Calculated properties

amorphous phase of Y$_{2}$Si$_{2}$O$_{7}$, one Ne atom, at one cell's bottleneck, in a ring of 3 Y, 1 Si and 4 O atoms, centred 1.74 Å from the nearest atom of the undisturbed glass, closest contact Ne to O 2.27 Å, at the transition state / r2SCAN+rVV10 (remark: a learned potential made the glass; bonds of the glass change) / Bader charge of Ne: -0.05 e / largest displacement of an atom of the glass: 0.58 Å / strain energy of the glass: 0.73 eV